First-principles data

Q: What does PBEsol on HSE06 geometries give for interstitial H (charge -1; 0.1 Å into the Si from the interface; nearest its centre are H at 0.0 Å, Si at 1.5 Å and O at 2.3 Å) in a stack of SiO₂/Si(110) (remark: atoms' shifts narrowly missed their lab check; one small model of the interface)?
A: The initial-state Si 2p binding-energy shift caused by the defect (one atom 1.5 Å from the defect's centre) is -0.86 eV, the initial-state O 1s binding-energy shift caused by the defect (one atom 2.3 Å from the defect's centre) is -1.09 eV, the initial-state Si 2p binding-energy shift caused by the defect (one atom 2.6 Å from the defect's centre) is -0.83 eV, the initial-state O 1s binding-energy shift caused by the defect (one atom 2.6 Å from the defect's centre) is -0.32 eV, the initial-state Si 2p binding-energy shift caused by the defect (one atom 2.9 Å from the defect's centre) is -0.41 eV and the initial-state Si 2p binding-energy shift caused by the defect (one atom 3.1 Å from the defect's centre, the lower in value of 2 sorts there) is -0.44 eV.